Computed values

- Ti₄Co₇Ge (P3̄m1, no. 164): r²SCAN formation enthalpy -0.29 eV atom⁻¹
- PdSiSe (Pca2₁, no. 29): r2SCANh formation enthalpy -0.50 eV atom⁻¹
- NaSrAg (Cmcm): r²SCAN formation enthalpy -0.17 eV atom⁻¹
- Ba₃Ge₄ (Cmcm, no. 63): r²SCAN formation enthalpy -0.64 eV atom⁻¹
- Tl₂₃Hg(P₂O₇)₆ (P1, no. 1): r²SCAN formation enthalpy -1.77 eV atom⁻¹
- TaGa2Al (I4/mmm): r²SCAN formation enthalpy -0.23 eV atom⁻¹
- Mg₃WN₄ (Pm, no. 6): r²SCAN formation enthalpy -1.05 eV atom⁻¹
- Ruddlesden–Popper Sr₄Ti₃O₁₀: HSE formation enthalpy -3.23 eV atom⁻¹
- Ca₇Ag₁₆PdTe₁₆ (C2/m, no. 12): HSEsol formation enthalpy -0.73 eV atom⁻¹
- TlRh₃O₆ (Cmcm, no. 63): r²SCAN formation enthalpy -0.87 eV atom⁻¹
- Na₂MgSnSi₄O₁₂ (C2, no. 5): r²SCAN formation enthalpy -2.76 eV atom⁻¹
- HfZn₁₆ (Cmcm, no. 63): r²SCAN formation enthalpy -0.07 eV atom⁻¹
- SnGeS₄ (Pban, no. 50): r2SCAN+rVV10 formation enthalpy -0.40 eV atom⁻¹
- Sc2Rh3Cd2 (I4/mmm): r²SCAN formation enthalpy -0.70 eV atom⁻¹
- Na₂PdPtIn (Imm2, no. 44): r2SCAN+rVV10 formation enthalpy -0.29 eV atom⁻¹
- SrPt2Si (P63/mmc): r²SCAN formation enthalpy -0.90 eV atom⁻¹